First-principles data

| crystal | space group | case | functional | V/N [Å3/atom] |
|---|---|---|---|---|
| W3Mo2 | No. 69 | +0.75% strain applied along the [001] axis | DFT-LDA | 15.4 |
| YWAs3 | P21/m | -1.5% biaxial strain in the (001) plane | DFT (PBEsol) | 28.8 |
| CaSc2FeS6 | No. 148 | - | r2SCAN meta-GGA | 20.9 |
| In6O | No. 166 | - | r2SCAN meta-GGA | 30.6 |